Cu2HgSiTe3S in Cm, at 300 K by r²SCAN+rVV10 → frequency below which heat is carried in 100 nm grains (50%) 44 cm-1, frequency below which heat is carried in 100 nm grains (90%) 98 cm-1
LiBaZr2F11 in I4/m, at 300 K by r2SCAN → frequency below which heat is carried in 100 nm grains (50%) 52 cm-1, frequency below which heat is carried in 100 nm grains (90%) 208 cm-1
MgAs<sub>2</sub> in I4<sub>1</sub>22, tetragonal, T = 300 K by r2SCAN → frequency below which heat is carried in 100 nm grains (50%) 58 cm-1, frequency below which heat is carried in 100 nm grains (90%) 153 cm-1
Sr<sub>5</sub>O(PO<sub>4</sub>)<sub>3</sub> in P6<sub>3</sub>/m, hexagonal, T = 300 K by r2SCAN → frequency below which heat is carried in 100 nm grains (50%) 44 cm-1, frequency below which heat is carried in 100 nm grains (90%) 191 cm-1
Ba<sub>2</sub>ZnRhO<sub>6</sub> in Fm-3m, cubic, T = 300 K by r2SCAN → frequency below which heat is carried in 100 nm grains (50%) 88 cm-1, frequency below which heat is carried in 100 nm grains (90%) 385 cm-1
CaYAgTe<sub>3</sub> in Pnma, orthorhombic, T = 300 K by r²SCAN+rVV10 → frequency below which heat is carried in 100 nm grains (50%) 31 cm-1, frequency below which heat is carried in 100 nm grains (90%) 110 cm-1
La4Co3MnO12 in P-1, at 600 K by r²SCAN+U → frequency below which heat is carried in 100 nm grains (50%) 70 cm-1, frequency below which heat is carried in 100 nm grains (90%) 411 cm-1
MgInVO4 in P4122, at 600 K by r²SCAN+U → frequency below which heat is carried in 100 nm grains (50%) 85 cm-1, frequency below which heat is carried in 100 nm grains (90%) 236 cm-1
ZrVSi<sub>2</sub>O<sub>7</sub> in C2, monoclinic, T = 600 K by r²SCAN+U → frequency below which heat is carried in 100 nm grains (50%) 87 cm-1, frequency below which heat is carried in 100 nm grains (90%) 337 cm-1
Sr5(O2)(PO4)3 in P63/m, at 300 K by r2SCAN → frequency below which heat is carried in 100 nm grains (50%) 57 cm-1, frequency below which heat is carried in 100 nm grains (90%) 204 cm-1
Al<sub>2</sub>(SeO<sub>4</sub>)<sub>3</sub> in R-3, rhombohedral, T = 600 K by r2SCAN → frequency below which heat is carried in 100 nm grains (50%) 59 cm-1, frequency below which heat is carried in 100 nm grains (90%) 332 cm-1
corundum-type In<sub>2</sub>O<sub>3</sub> in R-3c, rhombohedral, T = 300 K by r2SCAN → frequency below which heat is carried in 100 nm grains (50%) 94 cm-1, frequency below which heat is carried in 100 nm grains (90%) 201 cm-1
InAlRuO<sub>6</sub> in P-31c, trigonal, T = 600 K by r2SCAN → frequency below which heat is carried in 100 nm grains (50%) 88 cm-1, frequency below which heat is carried in 100 nm grains (90%) 243 cm-1
Ca2ZnAs2 in Cmc21, at 600 K by r2SCAN → frequency below which heat is carried in 100 nm grains (50%) 56 cm-1, frequency below which heat is carried in 100 nm grains (90%) 153 cm-1
CoGaAlO<sub>4</sub> in P4<sub>1</sub>22, tetragonal, T = 300 K by r²SCAN+U → frequency below which heat is carried in 100 nm grains (50%) 96 cm-1, frequency below which heat is carried in 100 nm grains (90%) 218 cm-1
SrThP<sub>2</sub>S<sub>8</sub> in P4<sub>2</sub>/mbc, tetragonal, T = 600 K by r²SCAN+rVV10 → frequency below which heat is carried in 100 nm grains (50%) 32 cm-1, frequency below which heat is carried in 100 nm grains (90%) 80 cm-1
LiNdP<sub>4</sub>N<sub>8</sub> in Pnma, orthorhombic, T = 300 K by r2SCAN → frequency below which heat is carried in 100 nm grains (50%) 90 cm-1, frequency below which heat is carried in 100 nm grains (90%) 362 cm-1
BaNdGaO4 in P212121, at 600 K by r2SCAN → frequency below which heat is carried in 100 nm grains (50%) 52 cm-1, frequency below which heat is carried in 100 nm grains (90%) 192 cm-1
YBO3 in P-1, at 600 K by r2SCAN → frequency below which heat is carried in 100 nm grains (50%) 80 cm-1, frequency below which heat is carried in 100 nm grains (90%) 266 cm-1
Ca<sub>2</sub>NBr in R-3m, rhombohedral, T = 600 K by r2SCAN → frequency below which heat is carried in 100 nm grains (50%) 97 cm-1, frequency below which heat is carried in 100 nm grains (90%) 275 cm-1
MgCrBO<sub>4</sub> in Pnma, orthorhombic, T = 300 K by r²SCAN+U → frequency below which heat is carried in 100 nm grains (50%) 152 cm-1, frequency below which heat is carried in 100 nm grains (90%) 279 cm-1
Dy<sub>2</sub>SnS<sub>5</sub> in Pbam, orthorhombic, T = 300 K by r2SCAN → frequency below which heat is carried in 100 nm grains (50%) 69 cm-1, frequency below which heat is carried in 100 nm grains (90%) 189 cm-1
Sr2CrPaS6 in P21/c, at 300 K by r2SCAN → frequency below which heat is carried in 100 nm grains (50%) 48 cm-1, frequency below which heat is carried in 100 nm grains (90%) 118 cm-1
RbCr<sub>5</sub>Se<sub>8</sub> in C2/m, monoclinic, T = 600 K by r2SCAN → frequency below which heat is carried in 100 nm grains (50%) 75 cm-1, frequency below which heat is carried in 100 nm grains (90%) 154 cm-1